DFT results

PBE0-D3(BJ)/SMD//B3LYP-D4 predicts that the aqueous cleavage of the Si-N bond of Si(OH)3-NHCH3 (a cluster model of SiCN) by HF2⁻ (3 further explicit waters, etchant at 1 mol/L, associative path) (remark: this method missed its lab check; the change with temperature is unreliable; ωB97M-V's Si-N barriers are far below those from measured etch rates) has a log10 of the Eyring rate per bond in s⁻¹ (80 °C, 1 mol/L of etchant) of 7.4.
a mean-field microkinetic model on RPBE//rev-vdW-DF2 (worse than guessing on published processes) gives thermal ALD of Mo on Mo(110) from MoOCl4, then Al(CH3)3 (doses: 10 Pa for 2 s then 100 Pa for 10 s, with 5 s purges) (remark: this model missed its lab check; saturation is unsure, as dense layers rebuild the surface; no growth of Mo, with solid C favoured; that may be false, as this functional puts deposition too far uphill) a net Mo growth per cycle (100 °C) of 0.00 atoms/nm² and a net Mo growth per cycle (200 °C) of 0.00 atoms/nm².